Calculated properties

At the DFT-PBEsol level, orthorhombic BaTiO<sub>3</sub> (-1.5% strain applied along the [010] axis) shows a calculated smallest direct gap of 2.269 eV. In the lab, unstrained BaTiO3 (tetragonal, P4mm) shows a smallest direct gap of 3.13 eV (single crystal, 298 K, from k^2 extrapolation, optical absorption edge).
According to HSE06@PBE, Ge<sub>2</sub>SiCN<sub>4</sub>O<sub>2</sub> in P1 has a calculated smallest direct gap of 5.506 eV.